{"formula": "Sr3Ca2Al5Sn", "sg": "P-6m2", "case": "cadmium substitutional on calcium (CdCa), 25% Cd", "xc": "DFT-r2SCAN", "near-Fermi-level density of states (DOS, window half-width ≈ 0.4 eV) [states/eV per atom]": 0.413}
{"formula": "Ti3GaC", "sg": "Cmmm", "case": "neutral titanium interstitial (Ti_i), 30-atom cell", "xc": "HISS", "remark": "doubtful: the average over energy may be far from the value at the Fermi level itself, and can even change the other way", "near-Fermi-level density of states (DOS, window half-width ≈ 0.4 eV) [states/eV per atom]": 0.407}
{"formula": "Pd3Pt3Pb14", "sg": "R3m", "xc": "DFT-PBEsol", "near-Fermi-level density of states (DOS, window half-width ≈ 0.4 eV) [states/eV per atom]": 0.495}
{"formula": "Cu8Ti3", "sg": "C2/m", "xc": "DFT-PBEsol", "near-Fermi-level density of states (DOS, window half-width ≈ 0.4 eV) [states/eV per atom]": 0.725, "spin polarization near EF [%]": 2.88, "maximum spin magnetic moment on a single atom [μ_B]": 0.225}
{"formula": "V2GaC", "sg": "P6_3/mmc", "case": "iridium substitutional on gallium (Ir_Ga), 12.5% Ir", "xc": "r²SCAN+SOC", "near-Fermi-level density of states (DOS, window half-width ≈ 0.4 eV) [states/eV per atom]": 0.550}
{"formula": "ordered Cu2NiSi0.5Ge0.5O5", "sg": "Cm", "xc": "DFT (LDA)", "near-Fermi-level density of states (DOS, window half-width ≈ 0.4 eV) [states/eV per atom]": 0.503, "spin polarization near EF [%]": -15.09, "maximum spin magnetic moment on a single atom [μ_B]": 1.487}
{"formula": "AgCu2SbSe4", "sg": "I-42m", "case": "magnesium substitutional on silver (MgAg), 1 in 4", "xc": "r²SCAN+SOC", "near-Fermi-level density of states (DOS, window half-width ≈ 0.4 eV) [states/eV per atom]": 0.272}
{"formula": "Ti2CrIr", "sg": "P4/mmm", "xc": "vdW-DF2", "near-Fermi-level density of states (DOS, window half-width ≈ 0.4 eV) [states/eV per atom]": 0.872}
{"formula": "La3TiSb5", "sg": "P6_3/mcm", "case": "zirconium substitutional on titanium (ZrTi), 1 in 4", "xc": "r²SCAN+rVV10", "near-Fermi-level density of states (DOS, window half-width ≈ 0.4 eV) [states/eV per atom]": 0.304}
{"formula": "Au4In5Sn3", "sg": "I-42m", "xc": "HSE12s", "near-Fermi-level density of states (DOS, window half-width ≈ 0.4 eV) [states/eV per atom]": 0.295}
{"formula": "Ca5Ir3O12", "sg": "P-62m", "case": "lead substitutional on iridium (PbIr), 1 in 6", "xc": "optB88-vdW", "near-Fermi-level density of states (DOS, window half-width ≈ 0.4 eV) [states/eV per atom]": 0.558}
{"formula": "Ti2Co3Ge", "sg": "P6_3/mmc", "xc": "DFT-PBEsol", "near-Fermi-level density of states (DOS, window half-width ≈ 0.4 eV) [states/eV per atom]": 1.157}
{"formula": "Zr3Ta2WC6", "sg": "P1", "case": "Si substituting for C (next to 2 Ta, 1 W and 3 Zr), 1 in 18", "xc": "DFT-r2SCAN", "near-Fermi-level density of states (DOS, window half-width ≈ 0.4 eV) [states/eV per atom]": 0.281}
{"formula": "Ta5Mo3", "sg": "C2/m", "xc": "DFT-r2SCAN", "near-Fermi-level density of states (DOS, window half-width ≈ 0.4 eV) [states/eV per atom]": 0.775}
{"formula": "La3Pt2", "sg": "R-3", "case": "neutral lanthanum vacancy (VLa) (10-fold site), 30-atom cell", "xc": "DFT-PBEsol", "remark": "doubtful: a label or description may not fit the structure that was computed", "near-Fermi-level density of states (DOS, window half-width ≈ 0.4 eV) [states/eV per atom]": 0.895}
{"formula": "MoNiAs", "sg": "P-62m", "case": "phosphorus substitutional on arsenic (PAs) (3-fold site), 1 in 9", "xc": "r²SCAN+SOC", "near-Fermi-level density of states (DOS, window half-width ≈ 0.4 eV) [states/eV per atom]": 0.670}
{"formula": "YPd4Zn8", "sg": "C2/m", "case": "neutral palladium vacancy (VPd) (site 2 of 2), 26-atom cell", "xc": "DFT-HSE06", "near-Fermi-level density of states (DOS, window half-width ≈ 0.4 eV) [states/eV per atom]": 0.391}
{"formula": "Fe5B2Ga", "sg": "I4/mcm", "xc": "MVS", "near-Fermi-level density of states (DOS, window half-width ≈ 0.4 eV) [states/eV per atom]": 0.432, "spin polarization near EF [%]": -33.77, "maximum spin magnetic moment on a single atom [μ_B]": 2.671}
{"formula": "Pd8Si2P", "sg": "P-1", "xc": "DFT-PBEsol", "near-Fermi-level density of states (DOS, window half-width ≈ 0.4 eV) [states/eV per atom]": 0.320}
{"formula": "ScZn2Ga", "sg": "P4/mmm", "xc": "DFT-PBEsol", "near-Fermi-level density of states (DOS, window half-width ≈ 0.4 eV) [states/eV per atom]": 0.546, "Voigt–Reuss–Hill shear modulus [GPa]": 50.69, "VRH Young's modulus [GPa]": 127.8, "C11 [GPa]": 132.9, "C12 [GPa]": 79.27, "C13 [GPa]": 60.27}
{"formula": "Sc4SiS3", "sg": "I4/mmm", "case": "selenium substitutional on sulfur (SeS) (site 1 of 2), 1 in 12", "xc": "DFT-PBEsol", "near-Fermi-level density of states (DOS, window half-width ≈ 0.4 eV) [states/eV per atom]": 0.367}
{"formula": "Nb5Se4", "sg": "I4/m", "case": "hafnium substitutional on niobium (HfNb) (12-fold site), 1 in 15", "xc": "DFT-r2SCAN", "near-Fermi-level density of states (DOS, window half-width ≈ 0.4 eV) [states/eV per atom]": 0.526}
{"formula": "MgTaRh2", "sg": "P4/mmm", "case": "W substituting for Ta, 1 in 8", "xc": "AM05", "near-Fermi-level density of states (DOS, window half-width ≈ 0.4 eV) [states/eV per atom]": 0.561}
{"formula": "luzonite (Cu3AsS4)", "case": "nickel substitutional on copper (NiCu) (site 1 of 2), 1 in 15", "xc": "DFT-r2SCAN", "near-Fermi-level density of states (DOS, window half-width ≈ 0.4 eV) [states/eV per atom]": 0.286}
{"formula": "IrRh", "sg": "Pmmn", "xc": "DFT-HSE06", "near-Fermi-level density of states (DOS, window half-width ≈ 0.4 eV) [states/eV per atom]": 0.822}
{"formula": "Ag5In4", "sg": "P-1", "case": "neutral silver vacancy (VAg) (next to 6 Ag and 6 In), 36-atom cell", "xc": "r²SCAN+D3(BJ)-ATM", "near-Fermi-level density of states (DOS, window half-width ≈ 0.4 eV) [states/eV per atom]": 0.328}
{"formula": "Cu3AuLi16", "sg": "I4/m", "xc": "HSEsol+SOC", "near-Fermi-level density of states (DOS, window half-width ≈ 0.4 eV) [states/eV per atom]": 0.324}
{"formula": "PtPd2Ag3", "sg": "P-3m1", "case": "neutral Ag-on-Pt antisite, 36-atom cell", "xc": "DFT-HSE06", "near-Fermi-level density of states (DOS, window half-width ≈ 0.4 eV) [states/eV per atom]": 0.384}
{"formula": "CaRh2GeP", "sg": "I4mm", "xc": "BEEF-vdW", "near-Fermi-level density of states (DOS, window half-width ≈ 0.4 eV) [states/eV per atom]": 0.534}
{"formula": "Nb2MoCu", "sg": "P4/mmm", "case": "tungsten substitutional on molybdenum (WMo), 1 in 8", "xc": "r²SCAN+SOC", "near-Fermi-level density of states (DOS, window half-width ≈ 0.4 eV) [states/eV per atom]": 0.736}
{"formula": "ZrIrRhIn", "sg": "I-4m2", "case": "neutral rhodium vacancy (VRh), 32-atom cell", "xc": "BEEF-vdW", "near-Fermi-level density of states (DOS, window half-width ≈ 0.4 eV) [states/eV per atom]": 0.389}
{"formula": "Mn5O8", "sg": "R-3m", "case": "phosphorus substitutional on oxygen (PO) (3-fold site), 1 in 16", "xc": "DFT-PBEsol", "near-Fermi-level density of states (DOS, window half-width ≈ 0.4 eV) [states/eV per atom]": 0.384, "spin polarization near EF [%]": -30.72, "net μ_spin per cell [μ_B]": 32.62, "maximum spin magnetic moment on a single atom [μ_B]": 3.835}